First-principles data

formula	space group	system	functional	result
Ta4CN	C2/m	-	DFT-r2SCAN	mass per unit volume 15.29 g cm⁻³; decomposition energy (negative if stable) 47 meV atom⁻¹; cohesive energy 8.20 eV per atom; density of states at the Fermi level 0.38 per eV per atom
Ti6CrCo5	Cmmm	(112) surface	DFT-r2SCAN	γ_surf 2.52 J/m^2
BaSiO3 (barium metasilicate)	C2/c	-	DFT-HSE06	calculated VBM–CBM gap 6.28 eV
NaRbO	P4/nmm	-	rev-vdW-DF2	mass per unit volume 3.82 g cm⁻³; decomposition energy (negative if stable) -7 meV atom⁻¹